Simulation summary

formula & space group & method & energy of formation [eV/atom] \\
\hline
CsIrSe₂ & P3̄m1 & r²SCAN & -0.72 \\
LaZnGe & Imma & GGA-PBEsol & -0.62 \\